{"compound": "trigonal UZr2S6", "space_group": "No. 162", "method": "r²SCAN+rVV10", "electron band mass [m₀]": 8.60}
{"compound": "orthorhombic FrRbAs3", "space_group": "No. 69", "method": "r²SCAN+rVV10", "electron band mass [m₀]": 0.57}
{"compound": "tetragonal Ag2GaSn", "space_group": "No. 123", "method": "r2SCAN", "minimum Ag–Ag interatomic distance [Å]": 2.97, "closest Ga–Sn contact distance [Å]": 2.97}
{"compound": "tetragonal CaIr2GaGe", "space_group": "No. 129", "method": "r2SCAN", "intensity reflection coefficient at 450 nm [%]": 52, "intensity reflection coefficient at 550 nm [%]": 54, "intensity reflection coefficient at 633 nm [%]": 55, "intensity reflection coefficient at 650 nm [%]": 54}